Calculations on a sheet of ZnSnBr6 (R3) (1 layer) with HSE06@PBE yield a calculated bandgap of 3.10 eV.